amorphous In-Ga-Zn oxide (In:Ga:Zn = 1:3:6), O atom (neighbours Ga at 1.85 Å (which has 4 O), Zn at 1.93 Å (4 O), Zn at 2.03 Å (4 O)), defect-free, quenched sample 8, 1 eV broadening, energy scale calibrated to ZnO's measured peak by r2SCAN with a full core hole (remark: such values missed their lab check; a learned potential made the glass) → leading-edge position of the O K-edge XAS at σ_abs = 0.25 Mb 532.03 eV, O K-edge XAS centroid (528–548 eV) 538.48 eV, photon energy of the 1st of 3 absorption maxima at the oxygen K edge 533.8 eV, E_peak (O K-edge XAS, 2nd of 3 peaks) 536.6 eV, O K-edge absorption peak energy (3rd of 3 peaks) 547.1 eV